Simulation summary

MoCrB2 (space group Amm2, no. 38) was studied in PET-OMat-S (machine-learned potential), where its ΔH_mix relative to CrB (Cmcm) and MoB (Cmcm) equals 31.55 meV/atom.
Within OFR2, CrMo3B4 (space group Cm) (remark: doubtful: it includes the strain energy of another functional's geometry) is found to have a ΔH_mix relative to CrB (Cmcm) and MoB (Cmcm) of 29.89 meV/atom.